Crystal & Symmetry & Case & Functional & Remark & Result & lab value \\
\hline
hexagonal VMoN₂ & P-6m2 & Ru(Mo) defect, site fraction 1/8 & r²SCAN+SOC & doubtful: the average over energy may be far from the value at the Fermi level itself, and can even change the other way & density of states within about 0.4 eV of the Fermi energy 0.488 states/eV per atom & - \\
tetragonal Zn₃InSe₃S & P4/mmm & - & PBEsol & - & density of states within about 0.4 eV of the Fermi energy 0.124 states/eV per atom; highest Γ-point phonon frequency of the simulation cell 264.2 cm-1 & - \\
hexagonal AuCu₃ & P-6m2 & - & PBE & - & density of states within about 0.4 eV of the Fermi energy 0.316 states/eV per atom; shear modulus (VRH average) 37.63 GPa; Young's modulus (Voigt–Reuss–Hill average) 103.5 GPa; elastic stiffness c11 195.9 GPa; elastic stiffness c12 131.6 GPa; elastic stiffness c13 95.84 GPa & AuCu3 (fcc, Fm-3m): Young's modulus 114.74 GPa (polycrystal) \\
Mo3WGe4Si4 & I4mm & - & AM05 & - & density of states within about 0.4 eV of the Fermi energy 0.178 states/eV per atom & - \\